Computed values

crystal & space group & system & functional & remark & result \\
\hline
W(110) with a 0.5 ML p(2×1) O overlayer in threefold hollow sites & - & reaction MoO2Cl2 → MoO2Cl* + Cl* (dissociative adsorption), 1.13 nm² cell & r²SCAN+rVV10 & this method missed its lab check on barriers; a lower path may exist; no saddle was found & activation barrier relative to the start of the reaction pathway 0.00 eV \\
Ru & P6$_3$/mmc & B in an interstitial position & LAK + defect scattering theory & - & orientationally averaged specific residual resistivity (dilute limit) 2.85 μΩ cm per at.% \\
low quartz (SiO$_2$) & - & Be dopant on a Si site, net spin 1 μB at charge +1 and 0 μB at charge 0 & DD-r²SCAN & the same atoms are lower as another defect; the spin is unsure; such barriers missed their lab check, and real ones can be far lower & Marcus-theory energy barrier to hole capture, initial charge 0 0.06 eV \\
cerium-doped tetragonal-phase ZrO$_2$ (P42/nmc), doping level 6.25% of cation sites & - & clamped to the polar phase's (111) plane at -2% biaxial strain, in its own lowest orientation, one quasi-random Zr30Ce2O64 cell & r²SCAN & not checked against measurements; the tetragonal cell is distorted, and is tetragonal only on average & mean high-frequency relative permittivity 4.98 \\
gas-phase reaction Zn(C2H5)(dmap) → Zn(C2H5) + dmap & - & dmap: 1-dimethylamino-2-propoxide & ωB97M(2)//PBE0-D3(BJ) & not checked against measurements & ΔH_298K of reaction 422.4 kJ mol⁻¹ \\
gaseous ZnCl2(CO) & - & name: carbonyldichlorozinc & binary-encounter-Bethe (BEB) theory on Hartree-Fock orbitals with an ωB97M-V threshold & not checked against measurements & electron-impact TICS at 12 eV 0.134 Å²; electron-impact TICS at 15 eV 1.43 Å²; electron-impact TICS at 20 eV 3.83 Å²; electron-impact TICS at 30 eV 7.32 Å²; electron-impact TICS at 50 eV 10.4 Å²; electron-impact TICS at 70 eV 11.2 Å² \\
La-substituted polar orthorhombic Hf$_{0.5}$Zr$_{0.5}$O$_2$ with La on 18.8% of cation sites and 4.69% of the O sites vacant to compensate it & - & stress-free, one quasi-random Hf13Zr13La6O61 cell & r²SCAN+rVV10 & not checked against measurements; the polar phase is strongly distorted & unit-cell edge length a 5.293 angstrom; b-axis lattice constant 5.142 angstrom; c-axis length 5.201 angstrom \\
amorphous Si$_3$N$_4$ film surface with NH$_2$ and NH site densities of 4.3 and 4.3 nm⁻², respectively & - & reaction [C6H3N3]H* + RuO4 → [C6H3N3]ORuO2(OH)* at a full inhibitor layer of benzotriazole (bound by benzotriazole + NH2* → C6H4N3* + NH3; 3.4 per nm²), less one molecule per cell,, 1.16 nm² cell, gas at 10 Pa & transition-state theory on rev-vdW-DF2//r²SCAN+rVV10 & not checked against measurements; its edge-sharing tetrahedra may be unusually reactive; one patch of a glass that a learned potential made; the slab has a lower form; with estimated vibrations & activation energy for reaction out of the adsorbed state from the Arrhenius equation at 250 °C 0.92 eV; decadic logarithm of the rate coefficient in s⁻¹ for reaction out of the adsorbed state at 250 °C 3.1; decadic logarithm of the reverse reaction rate constant, k in s⁻¹, at 250 °C -2.9; log10 of the fraction of impinging molecules that react at 250 °C -8.0 \\
CH$_3$C(CH$_2$)OH on Ir(211) & - & - & rev-vdW-DF2 & this method missed its lab check & E$_{ads}$ (negative if bound) -2.11 eV; formation energy (gas-phase references: CH$_4$, H$_2$O, H$_2$) 1.23 eV \\
NiSi (nickel silicide) & Pnma & isolated 3 nm thick (010) slab, 18 atomic layers & PBEsol on rescaled r²SCAN geometries & - & N(E$_F$) 0.284 states/(eV atom) \\
transition state of the gas-phase abstraction Ru(EtCp)(dmpd) + CH3 → Ru(cyclo[C(CH2CH2)CHCHCHCH])(dmpd) + CH4 & - & doublet path; dmpd: 2,4-dimethylpentadienyl & ωB97X-D3(BJ) & - & length of the breaking C–H bond 1.33 angstrom; C–H Mayer BO (bond being broken) 0.52; forming C–H bond length 1.36 angstrom; Mayer bond order of the forming C-H bond 0.55 \\
SeH + H channel of gas-phase H$_2$Se dissociation & - & - & CCSD(T)//ωB97X-D3(BJ) & not checked against measurements & bond dissociation energy at 0 K 3.30 eV \\
substitutional N on the O site in amorphous In-Ga-O (In:Ga = 2:1) & - & at an O site originally bonded to Ga at 1.90 Å, In at 2.03 Å, In at 2.18 Å & HSE & a learned potential made the glass; not checked against measurements, and a related check on crystals missed; the RPA puts such levels lower in energy; one site in one model & trap depth E$_c$ − E$_t$ (+1/-1) 0.09 eV \\
the gas-phase protolysis Pt(CH2CHCH2)2 + HCl → Pt(CH2CHCH2)Cl + CH3CHCH2 & - & - & transition-state theory with Eckart tunneling on ωB97M-V//ωB97X-D3(BJ) & this method missed its lab check on rates; a lower saddle may exist & log10 k$_{HPL}$ at 100 °C (k in cm³/molecule/s) -23.6; log10 k$_{HPL}$ at 200 °C (k in cm³/molecule/s) -21.4; log10 k$_{HPL}$ at 300 °C (k in cm³/molecule/s) -19.9; log10 k$_{HPL}$ at 400 °C (k in cm³/molecule/s) -18.8 \\
Pt & Fm$\bar{3}$m & migration of the F interstitial, under 1 bar each of HF and H2, as if the solution stayed dilute and no compound formed & PBEsol + harmonic transition-state theory on rescaled r²SCAN geometries and vibrations & not checked against measurements; run without spin, though r2SCAN would give the crystal moments & log₁₀ of the permeability Φ (atoms m⁻¹ s⁻¹) at 100 °C -67.2; log₁₀ of the permeability Φ (atoms m⁻¹ s⁻¹) at 400 °C -29.1; log₁₀ of the permeability Φ (atoms m⁻¹ s⁻¹) at 800 °C -11.4 \\
La- and Nb-codoped o-ZrO$_2$ (Pca2₁), La at 12.5% and Nb at 12.5% of the cation sublattice & - & stress-free, one quasi-random Zr24La4Nb4O64 cell & r²SCAN+rVV10 & the polar phase is strongly distorted & mean q$_B$(La) 2.16 e; mean q$_B$(Zr) 2.69 e; mean q$_B$(Nb) 2.86 e; mean q$_B$(O) -1.32 e \\
first transition state in the aqueous cleavage of the Zn-O bond of Zn(OH)(H2O)2-OIn(OH)2(H2O) (a cluster model of an oxide of In, Ga, Zn or Sn, such as IGZO or ITO) by F⁻ & - & 3 further explicit waters, etchant at 1 mol/L, a path on which the metal first binds the new group; at this point: Zn-F forms & B3LYP-D4/C-PCM & - & zinc–oxygen separation along the bond to the leaving group 1.997 angstrom; imaginary-mode frequency ν$_i$ (magnitude) 100 1/cm; forming Zn–F bond distance 2.435 angstrom; ∠(incoming group···central atom–leaving group) 82 deg \\
isolated system of one neutral titanium atom and one neutral arsenic atom & - & lowest electronic state found, head-on collision, by centre-of-mass energy & scalar-relativistic MP2 & not checked against measurements; less sure, as one determinant describes the pair poorly & closest-approach distance at 1 eV 1.818 angstrom; closest-approach distance at 3 eV 1.711 angstrom; closest-approach distance at 10 eV 1.513 angstrom; closest-approach distance at 30 eV 1.283 angstrom \\
ligand redistribution PtF$_6$(g) + AlH$_3$(g) → PtHF$_5$(g) + AlH$_2$F(g) & - & - & ωB97X-D3(BJ) & a species has a lower, rearranged form & S(products) − S(reactants) at 298 K and 1 bar 54.0 J/(mol K); zero-point vibrational energy contribution to the heat of reaction 4.0 kJ mol⁻¹ \\
MoF on Mo(110) & - & - & optB88-vdW//rev-vdW-DF2 & the same calculation in rev-vdW-DF2 missed its lab check & formation energy relative to Mo(s), HF(g) and H$_2$(g) -0.49 eV \\
isolated system of one neutral fluorine atom and one neutral zirconium atom & - & lowest electronic state found, head-on collision, by centre-of-mass energy & scalar-relativistic LDA & not checked against measurements & closest-approach distance at 1000 eV 0.4484 angstrom; closest-approach distance at 3000 eV 0.2934 angstrom \\
gas-phase negative ion formation via e⁻ + GaH$_2$Br → GaHBr + H⁻ & - & - & r²SCAN-D4//ωB97X-D3(BJ) & not checked against measurements & thermochemical onset at 0 K 2.49 eV \\
amorphous oxide of In and Zn in the atomic ratio 1:5 & - & O atom (bonded to 1 In and 3 Zn; 3.60 Å from the defect) at interstitial H (charge +1; as a hydroxyl; nearest metals Zn at 2.4 Å, In at 2.8 Å, Zn at 2.8 Å, Zn at 2.8 Å and In at 2.9 Å) & r²SCAN & such values missed their lab check; a learned potential made the glass; includes a lasting rearrangement of the glass & oxygen-17 quadrupolar coupling C_Q -2.10 MHz; electric-field-gradient (EFG) asymmetry η 0.47 \\
the gas-phase ligand exchange RhCl(CO)2 + AlH3 → RhH(CO)2 + AlH2Cl & - & - & ωB97M-V//ωB97X-D3(BJ) & not checked against measurements & enthalpy of the singlet transition state for step 2 of 2 relative to the separated reactants at 298 K -206.5 kJ mol⁻¹ \\
gas-phase dissociation TiF4(SMe2)⁺ (in loosely held pieces) → TiF3(SMe2) + F⁺ & - & - & ωB97M-V//ωB97X-D3(BJ) & not checked against measurements & dissociation energy at 0 K 13.85 eV \\
Ge (Fd-3m) with Si on 0.463% of the Ge sites (2.0×10²⁰ cm⁻³) & - & periodic array of neutral dopants, at the undoped r2SCAN lattice, no spin-orbit coupling, conduction band edge taken at L & LAK on r²SCAN geometries & not checked against measurements & host-core-aligned shift of the valence band maximum (VBM) with doping -0.003 eV; VBM spectral weight 100 %; Si-projected weight of the valence-band edge 0.3 %; CBM shift upon doping, with host-core alignment 0.001 eV; Bloch spectral weight of the CB edge 100 %; Si contribution to the conduction band minimum 0.4 % \\
melt-quenched amorphous InGaZnO$_4$ (quench rate 270 K/ps) & - & 12 O atoms (those within 4 Å of the defect) at an O vacancy (charge +2; the missing O was bonded to 1 In, 1 Ga and 2 Zn; nearest metals Ga at 2.2 Å, In at 2.4 Å, Zn at 2.7 Å, Zn at 2.9 Å and Ga at 3.3 Å) & r²SCAN & not checked against measurements; a learned potential made the glass; without the cell's charged background, about 0.2 eV higher per unit of positive charge & mean initial-state chemical shift in O 1s binding energy with respect to the same sites in the defect-free host 0.29 eV \\
polar orthorhombic HfO$_2$ & Pca2$_1$ & Re dopant on a Hf site & r²SCAN & - & d$_{min}$(Re–O), q = -2 2.08 angstrom; rhenium displacement from the lattice site in the -2 charge state 0.55 angstrom; d$_{min}$(Re–O), q = -3 2.08 angstrom; rhenium displacement from the lattice site in the -3 charge state 0.71 angstrom \\
silicon at the symmetric [1$\bar{1}$0] tilt boundary Σ3 (112) of fcc rhodium & - & 1.41 solute atoms per nm² & RPBE & the same calculation in r2SCAN missed its lab check & segregation energy at the most stable site, relative to the most stable site in bulk Rh (negative = bound) -0.40 eV \\
antipolar orthorhombic (Pbca) HfO2 with Ba on 3.12% of the cation sites and compensating vacancies on 1.56% of the O sites & - & clamped to the polar phase's (001) plane at -2% biaxial strain, in its own lowest orientation, one quasi-random Hf31BaO63 cell & r²SCAN & not checked against measurements & smallest pseudocubic lattice constant 4.932 angstrom; intermediate pseudo-cubic cell parameter 5.164 angstrom; longest pseudocubic lattice constant 5.266 angstrom \\
MeOH adsorbed on hydroxylated wurtzite ZnO(0001), with 5.6 bridging OH per nm² & - & coverage 0.92 per nm², intact & r²SCAN+rVV10 & the slab has an unscreened polarization field; a bond of the surface opens & surface deformation energy 0.49 eV; ΔE$_{def}$ of the adsorbate 0.24 eV; interaction term of the adsorption energy, with adsorbate and surface in their deformed geometries -2.04 eV; adsorption energy contribution from nonlocal vdW correlation -0.18 eV; ΔZPE_ads 0.02 eV; maximum adsorbate vibrational wavenumber (harmonic approximation) 3062 1/cm \\
amorphous 1:2:1 indium-gallium-zinc oxide & - & O atom (bonded to 2 Ga and 1 Zn; 3.02 Å from the defect) at an O vacancy holding one H (charge +1; as H on metal; the missing O was bonded to 3 Ga; nearest metals Ga at 1.7 Å, Ga at 2.7 Å, Zn at 3.2 Å, Ga at 3.3 Å and Zn at 3.5 Å) & r²SCAN & not checked against measurements; a learned potential made the glass; without the cell's charged background, about 0.2 eV higher per unit of positive charge; with the core hole its sign may differ & O 1s binding energy shift in the initial-state approximation, relative to the O mean in the pristine film -0.60 eV; ΔE$_B$(O 1s, initial state) with respect to the same site in the defect-free cell -0.05 eV \\